Relaxed structures from a DFT study of interstitial La at the perfect 60° dislocation in Si (Fd-3m)

They can include metastable forms and reference structures, such as a clean host or a free molecule. Learned potentials proposed many of the starting structures, and made any amorphous part.

The defect in the dipole's cell (LaSi576, charge +2, net moment 1 μB), relaxed in r2SCAN:
577
Lattice="18.2425 -18.9558 -1.0481 21.6862 18.9558 0.6063 0 0 15.3992" pbc="T T T"
Si 23.778 -0.412 -0.167
Si 17.616 -2.76 -0.059
Si 25.892 0.487 -0.086
Si 19.834 -16.199 0.01
Si 22.117 -15.401 0.022
Si 15.468 -3.597 0.007
Si 22.075 -3.565 -0.027
Si 24.279 -2.744 0.004
Si 15.491 -15.428 0.063
Si 15.64 -13.078 0.134
Si 22.276 -13.033 0.071
Si 24.549 -12.271 0.112
Si 17.846 -12.248 0.087
Si 17.886 -9.89 0.106
Si 24.59 -9.877 0.109
Si 20.097 -9.087 0.082
Si 13.496 -6.832 0.144
Si 20.037 -6.724 0.051
Si 26.836 -6.654 0.126
Si 15.636 -5.949 0.087
Si 22.248 -5.929 0.052
Si 11.296 -3.181 0.141
Si 13.539 -9.149 0.174
Si 26.847 -9.08 0.169
Si 29.092 -5.773 0.195
Si 29.102 -3.322 0.15
Si 11.34 -9.877 0.341
Si 10.892 -0.933 0.33
Si 31.554 -2.641 0.355
Si 32.244 -0.337 0.436
Si 9.127 -6.143 0.48
Si 38.82 -0.424 0.516
Si 34.52 0.405 0.513
Si 6.913 -6.784 0.602
Si 9.142 -3.857 0.586
Si 34.958 2.737 0.729
Si 4.996 -2.748 0.754
Si 30.797 3.845 0.898
Si 33.027 6.774 0.88
Si 5.441 -0.412 0.967
Si 7.714 0.31 1.036
Si 1.165 0.414 0.974
Si 30.813 6.132 0.997
Si 8.402 2.619 1.133
Si 28.597 9.866 1.138
Si 29.051 0.909 1.217
Si 28.642 3.165 1.336
Si 10.841 3.29 1.342
Si 10.84 5.743 1.296
Si 26.437 6.812 1.329
Si 13.089 9.058 1.318
Si 26.399 9.132 1.302
Si 24.306 13.065 1.347
Si 17.672 5.915 1.433
Si 24.288 5.948 1.396
Si 13.093 6.632 1.361
Si 19.883 6.712 1.431
Si 19.836 9.075 1.4
Si 15.344 9.863 1.373
Si 22.046 9.881 1.374
Si 22.099 12.239 1.394
Si 15.397 12.259 1.372
Si 17.673 13.021 1.413
Si 24.464 15.417 1.417
Si 15.616 2.726 1.496
Si 22.294 2.751 1.545
Si 17.823 3.55 1.516
Si 24.438 3.598 1.486
Si 17.867 15.388 1.478
Si 20.144 16.19 1.481
Si 13.97 -0.456 1.675
Si 20.516 -0.415 1.733
Si 16.108 0.39 1.665
Si 27.18 -0.307 1.791
Si 22.688 0.41 1.75
Si 18.765 -15.397 1.943
Si 18.739 -3.57 1.883
Si 25.531 -3.505 1.946
Si 14.368 -2.807 1.926
Si 20.92 -2.761 1.875
Si 16.529 -16.235 1.966
Si 18.931 -13.037 2.001
Si 21.17 -12.238 1.996
Si 21.216 -9.87 2.006
Si 16.794 -9.097 2.036
Si 23.454 -9.083 2.023
Si 16.731 -6.744 2.012
Si 23.411 -6.703 1.987
Si 18.914 -5.929 1.968
Si 25.646 -5.889 2.025
Si 12.359 -3.909 2.046
Si 27.778 -2.623 2.007
Si 14.58 -12.259 2.066
Si 14.61 -9.923 2.095
Si 27.973 -9.923 2.113
Si 30.232 -6.625 2.143
Si 12.433 -6.19 2.122
Si 32.522 -5.884 2.245
Si 10.236 -9.161 2.304
Si 32.653 -3.499 2.289
Si 35.001 -2.761 2.349
Si 31.202 0.712 2.263
Si 10.228 -6.861 2.366
Si 35.516 -0.433 2.433
Si 5.866 -5.965 2.55
Si 8.127 -2.952 2.546
Si 37.784 0.384 2.451
Si 5.942 -3.638 2.647
Si 33.967 3.62 2.67
Si 10.846 -0.9 2.775
Si 31.763 2.94 2.76
Si 34.061 5.949 2.774
Si 2.205 -0.4 2.898
Si 4.489 0.405 2.936
Si 8.569 -0.67 2.957
Si 4.96 2.743 2.994
Si 29.717 6.83 2.972
Si 29.698 9.133 3.034
Si 7.304 3.465 3.06
Si 7.421 5.856 3.093
Si 27.551 6.052 3.237
Si 9.708 6.597 3.198
Si 11.961 9.898 3.223
Si 25.31 9.931 3.223
Si 12.146 2.625 3.322
Si 14.284 5.877 3.307
Si 16.516 6.694 3.344
Si 23.182 6.738 3.317
Si 16.482 9.075 3.308
Si 23.134 9.09 3.293
Si 18.721 9.86 3.325
Si 18.778 12.227 3.336
Si 25.348 12.258 3.257
Si 21.019 13.03 3.33
Si 25.551 2.802 3.418
Si 14.391 3.495 3.385
Si 21.164 3.563 3.45
Si 27.639 3.727 3.365
Si 21.001 5.921 3.363
Si 21.207 15.388 3.394
Si 23.447 16.219 3.373
Si 12.686 0.307 3.503
Si 18.982 2.751 3.464
Si 17.21 -0.423 3.633
Si 19.372 0.405 3.629
Si 23.909 -0.396 3.688
Si 26.072 0.492 3.701
Si 22.094 -3.557 3.815
Si 17.619 -2.766 3.794
Si 24.31 -2.743 3.838
Si 19.83 -16.196 3.857
Si 15.477 -15.428 3.899
Si 22.111 -15.394 3.869
Si 22.273 -13.029 3.918
Si 17.844 -12.25 3.934
Si 20.098 -9.085 3.929
Si 20.042 -6.721 3.896
Si 15.635 -5.956 3.941
Si 22.254 -5.924 3.897
Si 15.475 -3.602 3.851
Si 11.219 -2.999 3.856
Si 15.635 -13.075 3.97
Si 24.546 -12.267 3.958
Si 17.887 -9.89 3.954
Si 24.59 -9.875 3.956
Si 26.845 -9.078 4.016
Si 13.508 -6.872 4.049
Si 26.835 -6.654 3.971
Si 29.086 -5.769 4.035
Si 29.081 -3.319 3.988
Si 13.543 -9.182 4.052
Si 11.337 -9.902 4.196
Si 31.51 -2.644 4.192
Si 32.09 -0.316 4.194
Si 9.136 -6.096 4.318
Si 34.427 0.411 4.321
Si 6.924 -6.757 4.444
Si 9.135 -3.798 4.411
Si 38.821 -0.432 4.36
Si 5.024 -2.749 4.621
Si 34.936 2.736 4.558
Si 33.019 6.745 4.735
Si 1.147 0.419 4.814
Si 30.807 3.788 4.765
Si 5.545 -0.424 4.858
Si 30.805 6.087 4.858
Si 7.886 0.289 4.975
Si 8.436 2.626 4.993
Si 28.601 9.891 4.982
Si 26.425 6.856 5.129
Si 26.396 9.167 5.126
Si 10.856 3.298 5.201
Si 10.847 5.748 5.151
Si 24.29 5.957 5.235
Si 13.096 6.635 5.212
Si 13.089 9.06 5.167
Si 15.344 9.86 5.226
Si 22.046 9.882 5.225
Si 22.101 12.241 5.246
Si 15.397 12.252 5.225
Si 24.313 13.061 5.208
Si 15.604 2.726 5.343
Si 28.721 2.985 5.31
Si 24.434 3.606 5.32
Si 17.668 5.912 5.284
Si 19.88 6.71 5.284
Si 19.835 9.074 5.252
Si 17.67 13.015 5.263
Si 17.845 15.38 5.314
Si 24.485 15.415 5.281
Si 20.128 16.185 5.323
Si 22.292 2.758 5.386
Si 17.817 3.545 5.366
Si 13.836 -0.502 5.498
Si 16.001 0.379 5.5
Si 20.539 -0.412 5.562
Si 22.703 0.416 5.553
Si 18.741 -3.573 5.729
Si 20.919 -2.76 5.71
Si 27.241 -0.332 5.678
Si 16.519 -16.23 5.807
Si 18.76 -15.4 5.791
Si 18.928 -13.04 5.85
Si 21.168 -12.241 5.846
Si 23.406 -6.709 5.835
Si 18.922 -5.93 5.816
Si 12.287 -3.739 5.809
Si 25.522 -3.517 5.794
Si 14.372 -2.81 5.764
Si 14.599 -12.273 5.92
Si 21.213 -9.873 5.855
Si 16.799 -9.095 5.886
Si 23.451 -9.088 5.872
Si 16.739 -6.741 5.861
Si 12.385 -6.063 5.937
Si 25.641 -5.897 5.873
Si 27.771 -2.651 5.862
Si 14.628 -9.948 5.954
Si 27.973 -9.918 5.96
Si 30.23 -6.617 5.985
Si 10.241 -9.143 6.143
Si 32.519 -5.874 6.091
Si 32.646 -3.484 6.125
Si 10.22 -6.84 6.205
Si 34.998 -2.757 6.192
Si 35.493 -0.423 6.235
Si 31.391 0.66 6.194
Si 37.774 0.387 6.28
Si 29.105 0.867 6.346
Si 5.884 -5.96 6.406
Si 8.189 -2.951 6.42
Si 5.987 -3.63 6.513
Si 34.013 3.628 6.528
Si 31.827 2.939 6.623
Si 34.078 5.954 6.627
Si 2.18 -0.395 6.724
Si 4.447 0.417 6.744
Si 4.957 2.748 6.834
Si 29.711 6.853 6.809
Si 8.772 -0.727 6.915
Si 7.303 3.48 6.899
Si 7.419 5.866 6.937
Si 29.703 9.153 6.874
Si 9.707 6.604 7.046
Si 27.582 3.89 7.126
Si 27.508 6.174 7.055
Si 23.14 9.092 7.142
Si 11.961 9.903 7.072
Si 25.326 9.909 7.083
Si 25.365 12.246 7.114
Si 12.149 2.593 7.181
Si 25.548 2.832 7.249
Si 14.388 3.484 7.238
Si 14.28 5.869 7.158
Si 21.008 5.92 7.212
Si 16.513 6.688 7.196
Si 23.19 6.741 7.164
Si 16.48 9.068 7.159
Si 18.717 9.858 7.175
Si 18.774 12.225 7.185
Si 21.013 13.027 7.179
Si 21.195 15.386 7.234
Si 23.43 16.223 7.211
Si 18.984 2.751 7.311
Si 21.167 3.56 7.298
Si 17.21 -0.419 7.446
Si 12.749 0.28 7.427
Si 23.807 -0.402 7.524
Si 19.384 0.404 7.454
Si 25.935 0.488 7.469
Si 17.616 -2.76 7.637
Si 19.833 -16.199 7.705
Si 22.116 -15.401 7.719
Si 20.037 -6.724 7.748
Si 22.247 -5.928 7.744
Si 15.468 -3.597 7.706
Si 22.066 -3.564 7.654
Si 24.265 -2.744 7.66
Si 15.499 -15.426 7.761
Si 15.643 -13.076 7.831
Si 22.276 -13.033 7.769
Si 24.548 -12.272 7.81
Si 17.848 -12.247 7.785
Si 17.887 -9.889 7.804
Si 24.589 -9.878 7.807
Si 20.097 -9.086 7.779
Si 13.495 -6.833 7.843
Si 26.833 -6.654 7.818
Si 15.636 -5.949 7.785
Si 29.084 -3.317 7.842
Si 11.297 -3.181 7.842
Si 13.539 -9.15 7.872
Si 26.845 -9.08 7.866
Si 29.089 -5.771 7.887
Si 11.339 -9.879 8.039
Si 10.892 -0.933 8.031
Si 31.544 -2.646 8.059
Si 32.283 -0.349 8.082
Si 9.128 -6.143 8.18
Si 38.816 -0.424 8.205
Si 34.548 0.404 8.201
Si 6.914 -6.784 8.302
Si 9.143 -3.857 8.287
Si 34.967 2.741 8.419
Si 4.995 -2.747 8.454
Si 30.802 3.84 8.582
Si 33.027 6.77 8.574
Si 5.44 -0.412 8.666
Si 7.713 0.31 8.736
Si 1.162 0.414 8.669
Si 30.81 6.13 8.695
Si 29.069 0.912 8.779
Si 8.402 2.619 8.832
Si 28.597 9.866 8.837
Si 28.645 3.153 9.035
Si 10.84 3.289 9.041
Si 10.84 5.742 8.995
Si 26.434 6.817 9.029
Si 13.088 9.056 9.012
Si 26.399 9.136 9.004
Si 24.305 13.066 9.046
Si 17.672 5.914 9.132
Si 24.286 5.953 9.089
Si 13.092 6.631 9.059
Si 19.882 6.712 9.13
Si 19.836 9.075 9.099
Si 15.343 9.861 9.074
Si 22.046 9.88 9.074
Si 22.099 12.238 9.093
Si 15.395 12.255 9.071
Si 17.67 13.02 9.112
Si 24.464 15.417 9.116
Si 15.616 2.726 9.195
Si 22.292 2.755 9.24
Si 17.822 3.549 9.215
Si 24.434 3.605 9.165
Si 17.855 15.388 9.156
Si 20.137 16.19 9.17
Si 13.97 -0.458 9.375
Si 20.522 -0.412 9.427
Si 27.131 -0.303 9.417
Si 16.108 0.389 9.364
Si 22.697 0.415 9.433
Si 18.771 -15.396 9.642
Si 18.74 -3.568 9.579
Si 25.445 -3.515 9.616
Si 14.37 -2.808 9.626
Si 20.921 -2.759 9.565
Si 16.538 -16.231 9.664
Si 18.933 -13.036 9.699
Si 21.171 -12.238 9.694
Si 21.213 -9.871 9.704
Si 16.797 -9.093 9.735
Si 23.45 -9.087 9.721
Si 16.732 -6.742 9.711
Si 23.4 -6.708 9.682
Si 18.916 -5.927 9.666
Si 25.633 -5.897 9.714
Si 12.36 -3.91 9.746
Si 27.669 -2.673 9.655
Si 14.589 -12.251 9.764
Si 14.613 -9.917 9.793
Si 27.97 -9.926 9.809
Si 30.236 -6.633 9.826
Si 12.433 -6.192 9.821
Si 32.524 -5.885 9.947
Si 31.33 0.773 9.89
Si 10.236 -9.164 10.003
Si 32.687 -3.499 9.971
Si 35.022 -2.762 10.044
Si 10.228 -6.864 10.065
Si 35.536 -0.432 10.124
Si 37.799 0.386 10.149
Si 5.866 -5.964 10.25
Si 8.126 -2.952 10.246
Si 5.94 -3.638 10.347
Si 33.996 3.638 10.364
Si 10.846 -0.9 10.476
Si 31.785 2.99 10.466
Si 34.068 5.964 10.471
Si 2.2 -0.399 10.596
Si 4.486 0.405 10.635
Si 8.569 -0.67 10.658
Si 4.958 2.742 10.692
Si 29.715 6.827 10.67
Si 29.697 9.131 10.733
Si 7.302 3.463 10.759
Si 7.419 5.854 10.792
Si 27.549 6.05 10.935
Si 9.707 6.595 10.897
Si 11.962 9.89 10.92
Si 25.308 9.933 10.923
Si 12.146 2.624 11.022
Si 14.284 5.877 11.006
Si 16.517 6.692 11.045
Si 23.182 6.735 11.016
Si 16.482 9.072 11.008
Si 23.134 9.088 10.993
Si 18.721 9.86 11.024
Si 18.779 12.227 11.033
Si 25.347 12.26 10.957
Si 21.018 13.029 11.029
Si 25.53 2.821 11.105
Si 14.392 3.494 11.084
Si 21.161 3.563 11.146
Si 27.628 3.72 11.054
Si 21 5.921 11.062
Si 21.201 15.389 11.087
Si 23.443 16.219 11.069
Si 12.686 0.306 11.203
Si 18.981 2.75 11.162
Si 17.212 -0.424 11.331
Si 19.374 0.404 11.325
Si 23.891 -0.4 11.383
Si 26.044 0.512 11.389
Si 22.077 -3.558 11.515
Si 17.624 -2.766 11.496
Si 24.288 -2.744 11.539
Si 19.83 -16.197 11.558
Si 15.512 -15.399 11.6
Si 22.11 -15.396 11.569
Si 22.27 -13.032 11.619
Si 17.856 -12.238 11.634
Si 20.102 -9.081 11.629
Si 20.041 -6.718 11.596
Si 15.635 -5.957 11.641
Si 22.252 -5.924 11.597
Si 15.479 -3.603 11.552
Si 11.219 -3.001 11.555
La 29.26 -0.629 11.568
Si 15.649 -13.053 11.672
Si 24.542 -12.275 11.658
Si 17.891 -9.882 11.654
Si 24.579 -9.885 11.655
Si 26.832 -9.098 11.715
Si 13.508 -6.874 11.749
Si 26.799 -6.68 11.669
Si 29.064 -5.866 11.737
Si 28.95 -3.467 11.673
Si 13.542 -9.185 11.753
Si 11.335 -9.905 11.896
Si 31.677 -2.617 11.914
Si 32.266 -0.283 11.897
Si 9.136 -6.098 12.017
Si 34.54 0.481 12.036
Si 6.923 -6.757 12.143
Si 9.135 -3.799 12.111
Si 38.823 -0.431 12.064
Si 5.02 -2.748 12.32
Si 34.975 2.794 12.267
Si 33.016 6.741 12.435
Si 1.148 0.419 12.515
Si 30.791 3.784 12.472
Si 5.542 -0.423 12.557
Si 30.799 6.087 12.559
Si 7.884 0.289 12.675
Si 8.435 2.626 12.693
Si 28.599 9.889 12.681
Si 26.423 6.853 12.827
Si 26.395 9.166 12.824
Si 10.856 3.297 12.9
Si 10.846 5.747 12.85
Si 24.289 5.952 12.937
Si 13.096 6.634 12.911
Si 13.091 9.059 12.866
Si 15.345 9.859 12.926
Si 22.047 9.88 12.926
Si 22.101 12.24 12.945
Si 15.401 12.251 12.924
Si 24.311 13.062 12.908
Si 15.605 2.726 13.043
Si 28.703 2.97 13.003
Si 24.425 3.599 13.026
Si 17.669 5.91 12.984
Si 19.881 6.709 12.984
Si 19.835 9.074 12.951
Si 17.674 13.014 12.962
Si 17.856 15.378 13.014
Si 24.48 15.417 12.98
Si 20.134 16.185 13.022
Si 22.283 2.758 13.085
Si 17.818 3.543 13.066
Si 13.838 -0.503 13.197
Si 16.003 0.378 13.198
Si 20.536 -0.414 13.26
Si 22.697 0.418 13.257
Si 18.744 -3.573 13.435
Si 20.924 -2.761 13.422
Si 16.525 -16.226 13.513
Si 18.765 -15.398 13.495
Si 21.169 -12.241 13.548
Si 23.399 -6.71 13.538
Si 18.922 -5.931 13.519
Si 12.288 -3.74 13.508
Si 25.473 -3.523 13.507
Si 14.372 -2.811 13.464
Si 27.107 -0.333 13.501
Si 18.93 -13.038 13.552
Si 14.596 -12.275 13.622
Si 21.212 -9.873 13.557
Si 16.798 -9.096 13.587
Si 23.45 -9.09 13.574
Si 16.739 -6.742 13.562
Si 12.384 -6.065 13.637
Si 25.635 -5.904 13.582
Si 27.718 -2.694 13.604
Si 14.626 -9.949 13.655
Si 27.971 -9.918 13.661
Si 30.239 -6.623 13.701
Si 10.239 -9.146 13.844
Si 32.529 -5.864 13.786
Si 10.219 -6.843 13.904
Si 32.714 -3.47 13.86
Si 35.04 -2.756 13.906
Si 31.376 0.649 13.911
Si 35.51 -0.419 13.966
Si 37.787 0.392 13.99
Si 5.883 -5.96 14.105
Si 8.187 -2.951 14.119
Si 5.985 -3.629 14.211
Si 29.053 0.903 14.192
Si 34.004 3.624 14.237
Si 31.806 2.94 14.331
Si 34.071 5.952 14.332
Si 2.18 -0.395 14.427
Si 4.447 0.417 14.445
Si 4.957 2.748 14.535
Si 29.708 6.849 14.512
Si 8.772 -0.727 14.614
Si 7.303 3.479 14.6
Si 7.418 5.866 14.638
Si 29.7 9.15 14.574
Si 27.505 6.166 14.749
Si 9.707 6.603 14.746
Si 27.566 3.879 14.83
Si 23.14 9.088 14.843
Si 11.964 9.897 14.773
Si 25.326 9.908 14.782
Si 25.365 12.246 14.812
Si 12.149 2.593 14.881
Si 14.388 3.484 14.938
Si 14.28 5.869 14.859
Si 21.008 5.919 14.913
Si 16.513 6.688 14.896
Si 23.191 6.736 14.868
Si 16.481 9.068 14.859
Si 18.718 9.857 14.875
Si 18.776 12.224 14.886
Si 21.014 13.027 14.879
Si 21.194 15.386 14.938
Si 23.429 16.223 14.912
Si 18.985 2.75 15.012
Si 25.534 2.825 14.96
Si 21.167 3.56 15.003
Si 17.21 -0.419 15.146
Si 12.75 0.28 15.126
Si 19.385 0.403 15.156
